Calculations on TiO2(B) (+1% axial strain along [100] at fixed cross-section) with r2SCAN yield a mean distance to the nearest neighbour of 1.860 Å, a shortest distance from O to its first shell of neighbours of 1.772 Å and a longest distance from O to its first shell of neighbours of 2.130 Å. Calculations on Zn8Sn (I4/mmm) (on the lattice of Cu8Sn) with PET-OMat-S (machine-learned potential) yield a shear modulus (Hill average) of 23.19 GPa, a Young's modulus (Hill average) of 66.82 GPa, an elastic constant C11 of 222.3 GPa, an elastic constant C12 of 203.9 GPa, an elastic constant C13 of 141.1 GPa and an elastic constant C33 of 273.6 GPa. With HSE06, we obtain for ScGe2SbTe5 (P3m1) (+2% (0001) biaxial strain, out-of-plane dimension fixed) a computed band gap of 0.69 eV. With MS2, we obtain for Na2ZnSiTe4 (I-4) (remark: doubtful: it includes the strain energy of another functional's geometry) a formation energy of -0.50 eV/atom.